{"formula": "monolayer MoSe2 on a polar monolayer of α-In2Se3-type In2S3", "case": "2×2 on √3×√3 cells, rotated by 30°, the polar layer strained to fit, as the polar layer's dipole switches from away from MoSe2 to toward it", "xc": "r²SCAN+rVV10", "remark": "not checked against measurements; rough, as the gap is nearly or fully closed", "change in the electrostatic potential step ΔV (vacuum above minus vacuum below) [V]": 3.150}
{"formula": "single-layer ZrS₂ stacked on polar single-layer In₂Te₃ with the α-In₂Se₃ structure", "case": "2×2 over √3×√3 cells with 30° rotation, polar layer strained, change upon polarization switching from away from ZrS₂ to toward ZrS₂", "xc": "optB86b-vdW", "remark": "not checked against measurements; rough, as the gap is nearly or fully closed", "change in the electrostatic potential step ΔV (vacuum above minus vacuum below) [V]": 1.116, "change in the atom-averaged electrostatic potential difference V(ZrS₂) − V(polar layer) [V]": 0.276}